TiIrO4 (Cmmm, orthorhombic), neutral Ti monovacancy, 24-atom cell / r²SCAN / near-Fermi-level density of states (DOS, window half-width ≈ 0.4 eV) 0.539 states/eV per atom
Si3Ge2Sn (P3m1), neutral Si-on-Sn antisite, 24-atom cell / GGA-PBEsol / near-Fermi-level density of states (DOS, window half-width ≈ 0.4 eV) 0.085 states/eV per atom